DFT results

[DFT (r2SCAN)] Mn at the coincidence-site interface formed by Cu(111) and 3C-SiC(1̄1̄1̄) with C termination, most stable site, one solute atom per 0.72 nm², matched at 13:9 surface cells, rotated by 13.9°, SiC strained by -1.4% and -1.4% (remark: an idealized interface, with no sites tried inside the SiC): smallest Mn-C spacing around the Mn solute = 2.22 angstrom, smallest Mn-Cu spacing around the Mn solute = 2.50 angstrom, smallest Mn-Si spacing around the Mn solute = 2.69 angstrom, atoms-in-molecules (AIM) charge of the Mn solute atom = 0.98 e, m_Hirshfeld of the Mn solute = 3.88 μ_B, Voronoi atomic volume of segregated Mn = 11.5 Å³